DFT results

Within HSE, V5W3 (Cmmm) is found to have a calculated bandgap energy of 0.0 eV.
trigonal Ag3 Mg4 Pd2 (101̄0) (P3̄m1, No. 164) (11.7 Å film) was studied in HSE, where its calculated bandgap energy equals 0.0 eV.
A film with its surfaces parallel to the (010) planes of Cr1 Pt5 (about 12 Å thick, with Au for the outermost Pt) was studied in HSE, where its calculated bandgap energy equals 0.0 eV.
Within HSE12s, the (11-20) surface of Li2SrSe2 (P-3m1) (6.4 Å film) is found to have a calculated bandgap energy of 3.2 eV.
Within HSE06+D3(BJ), a freestanding sheet of monoclinic Mo1 Re1 S3 Se1 (P2/m, No. 10) (2 layers) is found to have a calculated bandgap energy of 0.0 eV.
Within optB86b-vdW, a (001) film of NiAu (about 14 Å thick) is found to have a calculated bandgap energy of 0.0 eV.
The (110) surface of ThSb (Pm-3m) (10.8 Å film) was studied in HSE, where its calculated bandgap energy equals 0.0 eV.
Mg3TiNi4 (P4/mmm) was studied in GGA-PBEsol, where its calculated bandgap energy equals 0.0 eV.
tetragonal Al4 Au1 Sc5 (P4/mmm, No. 123) was studied in HSEsol, where its calculated bandgap energy equals 0.0 eV.
Within r²SCAN, orthorhombic Nb2 Ru5 Ta1 (100) (Pbam, No. 55) (8.1 Å film) is found to have a calculated bandgap energy of 0.0 eV.
Within HSE, triclinic S4 Se2 Sn1 W2 (P1, No. 1) is found to have a calculated bandgap energy of 0.7 eV.
Ca3Mg6SbP2As3 (P31m) was studied in evGW0@r²SCAN, where its calculated bandgap energy equals 2.2 eV.
hexagonal Pd2 Pt1 Sn3 Y3 (101̄0) (P6̄2m, No. 189) (6.4 Å film) was studied in HSEsol, where its calculated bandgap energy equals 0.0 eV.
MgZn4S3Te2 (R3m) was studied in HSE03, where its calculated bandgap energy equals 1.1 eV.
hexagonal Cl1 H1 O1 Sr1 (112̄0) (P6₃mc, No. 186) (4.1 Å film) was studied in HISS, where its calculated bandgap energy equals 6.5 eV.
Within HSE, tetragonal Rh1 Ta1 Zr2 (110) (P4/mmm, No. 123) (9.3 Å film) is found to have a calculated bandgap energy of 0.0 eV.